First-principles data

compound	symmetry	theory	cell volume per atom [Å³ per atom]
C16H24N6O22	P-1	r²SCAN+rVV10	8.6